{"compound": "Mo6RuGa", "space_group": "Pm-3", "method": "DFT-r2SCAN", "cell volume per atom [A^3/atom]": 15.2}